Simulation summary

KSbSe2(001) slab (space group P2/c, no. 13), 12.5-Å-thick slab | PET-MAD-S 1.6 (machine-learned potential) | surface energy σ 0.15 J/m²
ScRuGe(10-10) slab (space group P-62m, no. 189), 17.8-Å-thick slab | PBEsol (remark: doubtful: it includes the strain energy of another functional's geometry) | surface energy σ 2.15 J/m²
NiAs-type NiTe(11-20) slab, 7.9-Å-thick slab | SevenNet-l3i5 (machine-learned potential) | surface energy σ 0.40 J/m²
CaAu2Cd(110) slab (space group Fm-3m, no. 225), 9.7-Å-thick slab | PET-MAD-S 1.6 (machine-learned potential) | surface energy σ 0.70 J/m²
cotunnite-type SrH2 (space group Pnma), (001) surface, 14.4 Å film | optB88-vdW (remark: doubtful: it includes the strain energy of another functional's geometry) | surface energy σ 0.73 J/m²
chalcostibite CuSbS2(010) slab (space group Pnma, no. 62), 7.7-Å-thick slab | PBE+D3 (remark: doubtful: it includes the strain energy of another functional's geometry) | surface energy σ 0.46 J/m²
ZrNbC2(11-20) slab (space group R-3m, no. 166), 4.9-Å-thick slab | PBE | surface energy σ 3.25 J/m²
HfZrN2(11-20) slab (space group P-6m2, no. 187), 6.3-Å-thick slab | PET-OMAD-S (machine-learned potential) | surface energy σ 2.48 J/m²
wurtzite CuCl(11-20) slab, 7.5-Å-thick slab | PBE+D3(BJ) (remark: doubtful: it includes the strain energy of another functional's geometry) | surface energy σ 0.22 J/m²
Zn3S2Se(100) slab (space group Imm2, no. 44), 9.6-Å-thick slab | PET-MAD-S 1.6+D3(BJ) (machine-learned potential) | surface energy σ 0.66 J/m²
BaCu2As2(101) slab (space group I4/mmm, no. 139), 3.9-Å-thick slab | PBE (remark: doubtful: it includes the strain energy of another functional's geometry) | surface energy σ 0.58 J/m²
C54 TiSi2(010) slab, 8.2-Å-thick slab | PBEsol | surface energy σ 2.17 J/m²
MgZnO2(001) slab (space group I4_1/amd, no. 141), 6.5-Å-thick slab | PBE | surface energy σ 0.71 J/m²
AgCuGeSe3(010) slab (space group Cm, no. 8), 6.2-Å-thick slab | PBE | surface energy σ 0.23 J/m²
NbAs(100) slab (space group I4_1md, no. 109), 8.6-Å-thick slab | PBE (remark: doubtful: it includes the strain energy of another functional's geometry) | surface energy σ 2.24 J/m²
tetragonal WB(110) slab, 5.6-Å-thick slab | r2SCAN (remark: doubtful: it includes the strain energy of another functional's geometry) | surface energy σ 2.69 J/m²